Calculated properties

| Compound | Symmetry | Method | V/N [Å3/atom] |
|---|---|---|---|
| tetragonal gold titanium arsenide AuTi2As3 | P-4m2 | rSCAN | 17 |